Calculated properties

Si₄₄O₆₆ model of amorphous SiOₓ with x = 1.5, reaction Si-O + H2O → Si-OH + H-O of one molecule with one Si-O bond, at one 1.6 Å bond picked as typical, with the attacked Si bonded to 4 O, and the leaving O to 2 Si at an angle of 156° to the bond / r²SCAN+rVV10 (remark: the glass is a bond-switching model; the attacked bond doesn't fully break; a higher saddle may lie on the way) / zero-point vibrational energy (ZPVE) correction to the saddle-point energy relative to the free molecule and the gas-free glass 0.01 eV
amorphous Zr2Al2O7, reaction Al-O + NH3 → Al-NH2 + H-O of one molecule with one Al-O bond, at one 1.85 Å bond picked for a low transition state, with the attacked Al bonded to 5 O, and the leaving O to 1 Al and 3 Zr at angles of 91°, 101° and 110° to the bond / r²SCAN+rVV10 (remark: a learned potential made the glass; other bonds change too; the attacked bond doesn't fully break) / zero-point vibrational energy (ZPVE) correction to the saddle-point energy relative to the free molecule and the gas-free glass 0.03 eV / change in zero-point energy on reaction (from the free molecule and the empty glass) 0.13 eV